{"formula": "indium gallium selenide (In₃GaSe₄)", "sg": "Cm", "case": "2D sheet, layer count 2", "xc": "HISS+SOC", "remark": "doubtful", "ionization potential [eV]": 6.21}
{"formula": "Zr3Co2PdAl3", "sg": "P-62m", "case": "(10-10) surface, 12.0 Å film", "xc": "r²SCAN", "DOS within ~0.2 eV of E_F [states/eV per atom]": 0.753}
{"formula": "intermetallic AgCu₇", "sg": "P4/mmm", "case": "(110) surface, film thickness 9.2 Å", "xc": "HSE", "remark": "doubtful: it includes the strain energy of another functional's geometry", "surface energy γ [J/m²]": 1.21}
{"formula": "intermetallic Sc₃CuAl₂", "sg": "P4/mmm", "case": "(101) surface, film thickness 15.3 Å", "xc": "HISS", "electron work function [eV]": 3.72}
{"formula": "intermetallic V₂NiAu", "sg": "P4/mmm", "xc": "r2SCAN+rVV10", "DOS within ~0.4 eV of E_F [states/eV per atom]": 0.966}
{"formula": "Al₂Ga₃P₄Sb", "sg": "Imm2", "case": "(010) surface, film thickness 4.0 Å", "xc": "HSE", "calculated minimum direct band gap [eV]": 1.687}
{"formula": "NaBS2", "sg": "R-3c", "case": "Pb substituting for Na, 8.33% Pb", "xc": "HSE", "calculated widest gap in the density of states around E_F [eV]": 2.901, "net magnetic moment of the simulation cell (spin only) [μ_B]": 1, "highest spin moment of any atom [μ_B]": 0.080}
{"formula": "silver bismuth fluoride (AgBiF₄)", "sg": "P4/mmm", "xc": "vdW-DF3-opt2", "calculated electronic band gap [eV]": 2.00}